When neutral Cl$_{i}$ in Na$_2$PbMnCl$_6$ (R3, no. 146) (calculated in a cell of 30 atoms) is calculated with HSE, the largest host-atom relaxation distance is 1.298 Å.

When neutral Mg$_{i}$ in MgYSn$_2$ (I$\bar{4}$2m, no. 121) (calculated in a cell of 32 atoms) is calculated with r²SCAN, the largest host-atom relaxation distance is 0.511 Å.

When neutral O$_{i}$ in YSc$_3$Al$_4$N$_8$ (Cm, no. 8) (calculated in a cell of 48 atoms) is calculated with r²SCAN, the largest host-atom relaxation distance is 0.691 Å.

When neutral Ba$_{i}$ in BaSrAl$_4$O$_8$ (P$\bar{3}$1m, no. 162) (calculated in a cell of 42 atoms) is calculated with HSE, the largest host-atom relaxation distance is 3.042 Å.

When neutral Sb$_{i}$ in In$_4$PAs$_2$Sb (P$\bar{4}$m2, no. 115) (calculated in a cell of 32 atoms) is calculated with r²SCAN, the largest host-atom relaxation distance is 2.368 Å.

When neutral Bi$_{i}$ in CuBiMo$_2$O$_8$ (P1, no. 1) (calculated in a cell of 36 atoms) is calculated with r²SCAN, the largest host-atom relaxation distance is 1.897 Å.

When a neutral Lu interstitial in Ra2LuSbO6 (Fm-3m) (30-atom cell) is calculated with GGA-PBEsol, the largest host-atom relaxation distance is 0.595 Å.

We ran r²SCAN on a neutral Se vacancy (next to 2 Te) in BaTeSe (Imm2) (36-atom cell) and found that its largest host-atom relaxation distance is 0.426 Å.

When neutral Cu$_{i}$ in Ga$_2$Al$_4$P$_3$Sb$_3$ (Pm, no. 6) (calculated in a cell of 48 atoms) is calculated with r²SCAN, the largest host-atom relaxation distance is 0.115 Å.

When neutral Al$_{Rh}$ in RhCo$_3$Al$_4$ (P4/mmm, no. 123) (calculated in a cell of 32 atoms) is calculated with r²SCAN (remark: doubtful), the largest host-atom relaxation distance is 0.079 Å.

We ran r²SCAN on a neutral Ba interstitial in BaPd2Ga (Pmmn) (32-atom cell) and found that its largest host-atom relaxation distance is 0.878 Å.

When a neutral H interstitial in CaLaN4 (C2) (24-atom cell) is calculated with r²SCAN, the largest host-atom relaxation distance is 0.171 Å.